DFT results

Within r²SCAN+rVV10, the reaction O-GaMe2* + AcOH → O-GaMe(OAc)* + CH4 (co-reactant's ligand exchange; following O-H* + GaMe3 → O-GaMe2* + CH4; the grafted Ga is bonded to one O and one OH of the surface) on hydroxylated α-cristobalite SiO2(101) (single silanols, 4.9 OH/nm²) (cell area 1.63 nm²) is found to have a slab HOMO energy vs. vacuum after reaction (any gas-phase product removed) of -7.38 eV, an E_LUMO − E_vac of the slab after reaction, with any gaseous byproduct removed of -1.37 eV and a μ_after − μ_before for the surface in this step (per cell, outward component, without any gaseous product) of 0.38 e Å.